Computed values

Crystal; Case; Functional; Shortest H–Mo bond length between adsorbate and surface [Å]
H adatom on Mo(110) precovered with 5.3 I atoms per nm²; 1.12 nm² surface supercell; rev-vdW-DF2; 1.88